Computed values

Task: estimate the r2SCAN result for ZnPtZr in Cmcm, No. 63.
Answer: crystallographic density D$_{x}$ 11.20 g/cm3, energy relative to competing phases -40 meV/atom, energy of cohesion 5.19 eV atom⁻¹ and total density of states (TDOS) at E$_{F}$ 0.53 per eV per atom

Task: estimate the r²SCAN+rVV10 result for InSbSe$_{3}$ in Pnma, No. 62.
Answer: crystallographic density D$_{x}$ 5.80 g/cm3, energy relative to competing phases -10 meV/atom and energy of cohesion 3.20 eV atom⁻¹
When InSbSe3 (α, orthorhombic) is measured, the density is 6.07 g/cm³.

Task: estimate the r2SCAN result for InBi$_{3}$O$_{6}$ in R$\bar{3}$, No. 148.
Answer: crystallographic density D$_{x}$ 8.41 g/cm3, energy relative to competing phases 59 meV/atom and energy of cohesion 4.00 eV atom⁻¹

Task: estimate the r²SCAN+rVV10 result for orthorhombic BeSiN$_{2}$ in Pna2$_{1}$, No. 33.
Answer: crystallographic density D$_{x}$ 3.25 g/cm3, energy relative to competing phases -150 meV/atom and energy of cohesion 6.03 eV atom⁻¹
Experimentally, it has a density of 3.24 g/cm³ (298 K, X-ray).

Task: estimate the r2SCAN result for Ag$_{3}$NaO$_{2}$ in Ibam, No. 72.
Answer: crystallographic density D$_{x}$ 6.61 g/cm3, energy relative to competing phases -25 meV/atom and energy of cohesion 3.13 eV atom⁻¹

Q: What does r²SCAN+rVV10 give for Cd$_{2}$Mg$_{6}$O in Fm$\bar{3}$m, No. 225?
A: The crystallographic density D$_{x}$ is 3.89 g/cm3, the energy relative to competing phases is 150 meV/atom, the energy of cohesion is 2.40 eV atom⁻¹ and the total density of states (TDOS) at E$_{F}$ is 0.37 per eV per atom.

Q: What does r2SCAN give for AlPdLu in Imma, No. 74?
A: The crystallographic density D$_{x}$ is 9.40 g/cm3, the energy relative to competing phases is 58 meV/atom, the energy of cohesion is 4.85 eV atom⁻¹ and the total density of states (TDOS) at E$_{F}$ is 0.49 per eV per atom.

Q: What does r2SCAN give for Ni$_{3}$Co$_{4}$ in R$\bar{3}$m, No. 166?
A: The crystallographic density D$_{x}$ is 9.21 g/cm3, the energy relative to competing phases is 38 meV/atom, the energy of cohesion is 4.68 eV atom⁻¹ and the total density of states (TDOS) at E$_{F}$ is 0.86 per eV per atom.

Q: What does PBEsol give for NiPrSi$_{2}$ in Cmcm, No. 63?
A: The crystallographic density D$_{x}$ is 6.23 g/cm3, the energy relative to competing phases is -36 meV/atom and the total density of states (TDOS) at E$_{F}$ is 0.42 per eV per atom.

Q: What does r²SCAN+rVV10 give for MoTe in P6$_{3}$/m, No. 176?
A: The crystallographic density D$_{x}$ is 6.83 g/cm3, the energy relative to competing phases is 14 meV/atom and the energy of cohesion is 4.49 eV atom⁻¹.

Task: estimate the r²SCAN+rVV10 result for Zn$_{2}$HgMg$_{2}$Se$_{5}$ in I$\bar{4}$m2, No. 119.
Answer: crystallographic density D$_{x}$ 5.13 g/cm3, energy relative to competing phases 27 meV/atom and energy of cohesion 3.06 eV atom⁻¹

Task: estimate the r2SCAN result for Gd2S3-type Y$_{2}$O$_{3}$.
Answer: crystallographic density D$_{x}$ 5.86 g/cm3, energy relative to competing phases 101 meV/atom and energy of cohesion 7.12 eV atom⁻¹
In the lab, Y2O3 (Ia-3) shows a density of 4.95 g/cm³. In the lab, Y2O3 (cubic, Ia-3) shows a cohesive energy of 7.2726 eV per atom (0 K).

Task: estimate the r2SCAN result for Li$_{2}$Si$_{3}$O$_{7}$ in Pbcm, No. 57.
Answer: crystallographic density D$_{x}$ 2.44 g/cm3, energy relative to competing phases 1 meV/atom and energy of cohesion 5.97 eV atom⁻¹

Task: estimate the r2SCAN result for Ti3Rh5 in Pbam.
Answer: crystallographic density D$_{x}$ 9.52 g/cm3, energy relative to competing phases -28 meV/atom, energy of cohesion 5.99 eV atom⁻¹ and total density of states (TDOS) at E$_{F}$ 0.49 per eV per atom

Q: What does r²SCAN+rVV10 give for witherite (BaCO$_{3}$)?
A: The crystallographic density D$_{x}$ is 4.40 g/cm3, the energy relative to competing phases is -390 meV/atom and the energy of cohesion is 6.19 eV atom⁻¹.
In the lab, BaCO3 (Pnma) shows a density of 4.2865 g/cm³ (witherite).

Q: What does r2SCAN give for Zr$_{4}$CN in I4$_{1}$md, No. 109?
A: The crystallographic density D$_{x}$ is 6.50 g/cm3, the energy relative to competing phases is 33 meV/atom, the energy of cohesion is 6.90 eV atom⁻¹ and the total density of states (TDOS) at E$_{F}$ is 0.62 per eV per atom.

Q: What does r2SCAN give for Nb$_{4}$TiC$_{4}$ in C2/m, No. 12?
A: The crystallographic density D$_{x}$ is 7.14 g/cm3, the energy relative to competing phases is -16 meV/atom, the energy of cohesion is 7.53 eV atom⁻¹ and the total density of states (TDOS) at E$_{F}$ is 0.28 per eV per atom.

Task: estimate the r2SCAN result for Hf$_{16}$O$_{32}$C in P1, No. 1 (non-spin-polarized).
Answer: crystallographic density D$_{x}$ 10.33 g/cm3 and energy of cohesion 7.67 eV atom⁻¹

Task: estimate the r2SCAN result for CuHgInTe3 in Cm.
Answer: crystallographic density D$_{x}$ 6.59 g/cm3, energy relative to competing phases 4 meV/atom and energy of cohesion 2.57 eV atom⁻¹

Q: What does r2SCAN give for Ce$_{3}$Te$_{4}$ in I$\bar{4}$3d, No. 220?
A: The crystallographic density D$_{x}$ is 6.81 g/cm3, the energy relative to competing phases is -6 meV/atom, the energy of cohesion is 4.77 eV atom⁻¹ and the total density of states (TDOS) at E$_{F}$ is 1.21 per eV per atom.

Task: estimate the r²SCAN+rVV10 result for Na$_{2}$Se$_{2}$O$_{7}$ in P$\bar{1}$, No. 2.
Answer: crystallographic density D$_{x}$ 3.52 g/cm3, energy relative to competing phases -13 meV/atom and energy of cohesion 3.71 eV atom⁻¹

Q: What does r²SCAN+D4 give for BiSbTe3 in R3m?
A: The crystallographic density D$_{x}$ is 6.91 g/cm3 and the energy relative to competing phases is 2 meV/atom.

Task: estimate the r2SCAN result for Ir$_{3}$Sr$_{2}$O$_{8}$ in R$\bar{3}$m, No. 166.
Answer: crystallographic density D$_{x}$ 7.98 g/cm3, energy relative to competing phases 45 meV/atom, energy of cohesion 5.26 eV atom⁻¹ and total density of states (TDOS) at E$_{F}$ 0.40 per eV per atom

Q: What does r²SCAN+rVV10 give for PdMnTe$_{4}$ in C2/m, No. 12?
A: The crystallographic density D$_{x}$ is 7.30 g/cm3, the energy relative to competing phases is 23 meV/atom, the energy of cohesion is 3.32 eV atom⁻¹ and the total density of states (TDOS) at E$_{F}$ is 0.39 per eV per atom.